[rev-vdW-DF2] MoO(C2H4)Cl2 adsorbed on the Mo (110) facet: shortest molybdenum-molybdenum bond from adsorbate to surface = 2.49 Å, smallest bond length between C of the adsorbate and Mo of the surface = 2.23 Å, smallest bond length between H of the adsorbate and Mo of the surface = 2.07 Å, smallest bond length between Cl of the adsorbate and Mo of the surface = 2.60 Å, smallest bond length between O of the adsorbate and Mo of the surface = 2.08 Å, C–H bond length in the adsorbate = 1.15 Å
[rev-vdW-DF2] Mo((CH3)3CN)2(HN(CH3)2)(NH2) adsorbed on Mo/N-terminated β-Mo2N(001) (remark: the program warned about an electronic state): shortest molybdenum-molybdenum bond from adsorbate to surface = 2.74 Å, smallest bond length between N of the adsorbate and Mo of the surface = 2.00 Å, adsorbate C–C bond length = 1.54 Å, maximum Mo-N bond length within the adsorbate = 2.36 Å, maximum C-N bond length within the adsorbate = 1.48 Å
[rev-vdW-DF2] Mo(PF3)2(ads) on Mo3Si(110) with Si termination: shortest molybdenum-molybdenum bond from adsorbate to surface = 2.52 Å, smallest bond length between Mo of the adsorbate and Si of the surface = 2.59 Å, Mo–P bond length in the adsorbate = 2.35 Å, maximum F-P bond length within the adsorbate = 1.61 Å